DFT results

Bi substituting for Pt in Sn3PtS3Se5 (P3m1, No. 156) (1 out of 4) was studied in HSE06, where its computed E_gap (HOMO-LUMO) equals 0.000 eV.
Within r2SCAN+rVV10, SnGe3O6 (R3) is found to have an energy at which optical absorption first reaches 10 per micrometre of 3.675 eV, a reflectance (589 nm) of 13.52 %, a real refractive index (589 nm) of 2.163, a 589 nm extinction coefficient of 0.000, a real refractive index (193 nm) of 1.833 and a 193 nm extinction coefficient of 0.840.
Within r2SCAN+rVV10, the (1 0 0) surface plane of Tl2PtCl5Br (I4mm, No. 107) (film thickness 13.8 Å) is found to have a surface energy per unit area of 0.2 J m⁻².
Within MACE-MPA-0 (machine-learned potential), a neutral Pd-on-Al antisite in PdNi3Ga3Al (R3) (32-atom cell, from the pure elements) is found to have an energy of formation of 1.2 eV.
The (001) surface of LaO3 (Cmcm) (8.3 Å film) was studied in PBEsol, where its computed bandgap energy equals 0.6 eV.
A substitutional Pd atom in alpha-Sn (Fd-3m, No. 227) (1 out of 32) was studied in r2SCAN, where its D(E) averaged from about 0.4 eV below to about 0.4 eV above EF equals 0.243 states/eV per atom.
Ca4Cu6AlInSn8 (I-42m, No. 121) was studied in PET-OMat-S (machine-learned potential), where its highest Γ-point phonon frequency of the simulation cell equals 274.8 cm-1 and its formation energy referenced to the P-4m2 phases of Ca2Cu3AlSn4 and Ca2Cu3InSn4 equals -1.184 meV atom⁻¹.
The (0001) surface plane of FeCu2Al4 (R-3m, No. 166) (film thickness 19.7 Å) was studied in PBEsol, where its D(E) averaged from about 0.2 eV below to about 0.2 eV above EF equals 0.440 states/eV per atom, its spin polarisation near the Fermi level equals 18.27 % and its max. atomic spin moment ms equals 0.588 Bohr magnetons.